First-principles data

* CaSiO3 [P21/c], (100) surface: r²SCAN+rVV10 semilocal electron affinity 1.18 eV, semilocal ionisation energy 6.88 eV
* SiTeS [P2_1/c], (100) face: r²SCAN+rVV10 semilocal electron affinity 3.60 eV, semilocal ionisation energy 5.75 eV
* cubic BaZrO3 [Pm-3m], (100) face: r²SCAN+rVV10 (remark: from the mean of two faces 1.6 eV apart) semilocal electron affinity 1.13 eV, semilocal ionisation energy 4.86 eV
* Cs2LiVO4 [Cmc2_1], (010) face: r²SCAN+rVV10 semilocal electron affinity -0.12 eV, semilocal ionisation energy 4.30 eV
* In4Sb3As [P-43m], (110) surface: r²SCAN+rVV10 semilocal electron affinity 4.59 eV, semilocal ionisation energy 4.74 eV
* Sc2Ti2O7 [C2/m], (111) face: r²SCAN+rVV10 (remark: about 0.9 eV more on a face of like energy) semilocal electron affinity 2.90 eV, semilocal ionisation energy 7.10 eV
* ZnSnAsP [I212121], (001) surface: r²SCAN+rVV10 semilocal electron affinity 4.36 eV, semilocal ionisation energy 5.15 eV
* scheelite SrWO4 [I4_1/a], (001) face: r²SCAN+rVV10 semilocal electron affinity 2.51 eV, semilocal ionisation energy 7.56 eV
* Hg2OBr2 [P-1], (010) face: r²SCAN semilocal electron affinity 4.90 eV, semilocal ionisation energy 7.21 eV
* LiZn2GaSe4 [I-42m], (110) surface: r²SCAN+rVV10 (remark: from the mean of two faces 0.5 eV apart) semilocal electron affinity 3.86 eV, semilocal ionisation energy 6.11 eV
* Cu2HgSiTe2Se2 [C2], (100) surface: r²SCAN+rVV10 semilocal electron affinity 4.20 eV, semilocal ionisation energy 4.57 eV
* Rb2HgSe2 [Pbam], (021) face: r²SCAN+rVV10 (remark: about 0.8 eV less on a face of like energy) semilocal electron affinity 2.47 eV, semilocal ionisation energy 4.59 eV
* KAlF4 [P2_1/m], (100) face: r²SCAN+rVV10 (remark: about 1.2 eV more on a face of like energy) semilocal electron affinity -0.94 eV, semilocal ionisation energy 7.05 eV
* Ba2SiS4 [Pnma], (001) surface: r²SCAN+rVV10 semilocal electron affinity 1.26 eV, semilocal ionisation energy 4.76 eV
* BaSn2O3 [C2/c], (111) face: r²SCAN+rVV10 semilocal electron affinity 2.55 eV, semilocal ionisation energy 3.83 eV
* CsCuO [Cmcm], (110) surface: r²SCAN semilocal electron affinity 0.33 eV, semilocal ionisation energy 1.65 eV